Calculated properties

rhombohedral BaSrTi2O6 [R3m]
functional: SevenNet-0+D3(BJ) (machine-learned potential)
remark: doubtful: the cell and its end members may not have kept one structure
E_mix (ref. BaTiO3 and SrTiO3, both R3m): 9.521 meV atom⁻¹

BaSr2Ti3O9 [P3m1]
functional: DFT-PBEsol
remark: doubtful: it includes the strain energy of another functional's geometry
E_mix (ref. BaTiO3 and SrTiO3, both R3m): 4.416 meV atom⁻¹